Computed values

r²SCAN+rVV10 run on TiN (100), bare, reaction Ru(tmm)(CO)3 → Ru(tmm)(CO)2* + CO* (Ru(tmm)(CO)3 = tricarbonyl(trimethylenemethane)ruthenium) at a full inhibitor layer of iodoethane (bound by EtI → C2H5* + I*; 1.7 per nm²), 1.78 nm² surface unit cell (remark: an unconfirmed saddle) finished: reacting Ru-C distance at the transition state = 2.42 Å, reacting C-Ti distance at the transition state = 2.25 Å
transition-state theory on rev-vdW-DF2//r²SCAN+rVV10 run on amorphous HfO2 with 6.7 OH/nm², dimethylbis(methylcyclopentadienyl)hafnium adsorbed on a full inhibitor layer of acetylacetone (enol) (bound by Hacac + OH* → C5H7O2* + H2O; 3.3 per nm²), less one molecule per cell,, surface cell area 1.19 nm², p = 10 Pa (remark: not checked against measurements; one patch of a glass that a learned potential made; with estimated vibrations) finished: log10(equilibrium coverage) of the molecularly adsorbed species at 250 °C, as a fraction of sites and with reactions neglected = -9.3
transition-state theory on optB88-vdW//r²SCAN+rVV10 run on methylated amorphous SiO2 with 2.8 Si-CH3/nm² and 1.4 OH/nm² (model of SiOCH), reaction O-H* + Ni(dmap)2 → O-Ni(dmap)* + Hdmap (Ni(dmap)2 = bis(1-dimethylamino-2-propoxo)nickel) at a full inhibitor layer of (dimethylamino)trimethylsilane (bound by SiMe3(NMe2) + H* → SiC3H9* + C2H7N; 0.7 per nm²), surface cell area 1.45 nm², p = 10 Pa (remark: not checked against measurements; an unconfirmed saddle; one patch of a glass that a learned potential made; the slab may have a lower form; with estimated vibrations) finished: Arrhenius parameter Ea for the rate constant from the adsorbed state at 250 °C = 1.10 eV, log10 of the forward rate constant from the adsorbed state (s⁻¹) at 250 °C = 3.6, common logarithm of the rate coefficient for the reverse process (per second) at 250 °C = 10.1, log10 γ (γ = reaction probability per collision) at 250 °C = -7.0